Calculated properties

Calculations on ordered Ta$_{0.5}$Nb$_{0.5}$As$_{0.25}$P$_{0.75}$ (Cm, no. 8) (superlattice, 1/1 stacking) with PBE yield a mean distance from Nb to its 6 nearest neighbours of 2.566 Å and a mean distance from Ta to its 6 nearest neighbours of 2.565 Å.